Simulation summary

Task: estimate the transition-state theory on RPBE with r²SCAN+rVV10's prefactor result for a lone iridium adatom at a B step on Ir(111) whose edge has germanium in every second site (remark: the same calculation in r2SCAN+rVV10 missed its lab check on barriers; the adatom is metastable, as it's lower once it enters or rearranges the surface; the added element's arrangement is assumed).
Answer: rate per path of hopping on the terrace (25 °C) 8.3e+06 s⁻¹, rate per path of hopping on the terrace (100 °C) 1e+08 s⁻¹, rate per path of hopping on the terrace (250 °C) 1.8e+09 s⁻¹ and rate per path of hopping on the terrace (400 °C) 8.9e+09 s⁻¹

Q: What does transition-state theory on r²SCAN+rVV10 give for a single Cu adatom at an A step (with a square microfacet), with Ge in every second site of its edge, of Cu(111) (remark: this method missed its lab check on barriers; the added element's arrangement is assumed)?
A: The rate per path of hopping on the terrace (25 °C) is 5.5e+10 s⁻¹.

Task: estimate the transition-state theory on r²SCAN+rVV10 with RPBE's prefactor result for a single Ru adatom at a B step (with a triangular microfacet) of fcc Co(111) (remark: this method missed its lab check on barriers; only a scale, as the barrier is under 3 kT).
Answer: rate per path of hopping on the terrace (25 °C) 2.1e+11 s⁻¹, rate per path of hopping on the terrace (100 °C) 3.3e+11 s⁻¹, rate per path of hopping on the terrace (250 °C) 5.6e+11 s⁻¹ and rate per path of hopping on the terrace (400 °C) 7.4e+11 s⁻¹

Task: estimate the transition-state theory on RPBE with PBEsol's prefactor result for a lone rhodium adatom at a B step on Rh(111) whose edge has ruthenium in every second site (remark: the same calculation in r2SCAN+rVV10 missed its lab check on barriers; the added element's arrangement is assumed).
Answer: rate per path of hopping on the terrace (25 °C) 3.2e+08 s⁻¹, rate per path of hopping on the terrace (100 °C) 1.9e+09 s⁻¹, rate per path of hopping on the terrace (250 °C) 1.5e+10 s⁻¹ and rate per path of hopping on the terrace (400 °C) 4.6e+10 s⁻¹

Task: estimate the transition-state theory on RPBE with r²SCAN+rVV10's prefactor result for an Au monomer at a close-packed step on Mo(110) (remark: the same calculation in r2SCAN+rVV10 missed its lab check on barriers; only a scale, as the barrier is under 3 kT).
Answer: rate per path of hopping on the terrace (400 °C) 5.2e+10 s⁻¹

Task: estimate the transition-state theory on r²SCAN+rVV10 with PBEsol's prefactor result for a Ru monomer at a triangular-microfacet B step of Ru(0001) with every third edge atom replaced by Zn (remark: this method missed its lab check on barriers; the program warned about an electronic state; functionals disagree on its spin; the slab's magnetism may be an artefact; the added element's arrangement is assumed).
Answer: rate per path of hopping on the terrace (25 °C) 96 s⁻¹, rate per path of hopping on the terrace (100 °C) 13000 s⁻¹, rate per path of hopping on the terrace (250 °C) 3.3e+06 s⁻¹ and rate per path of hopping on the terrace (400 °C) 7.2e+07 s⁻¹